crystal	space group	method	average plasma frequency [eV]
Ni11P4	#1	r²SCAN, from the Fermi surface	2.65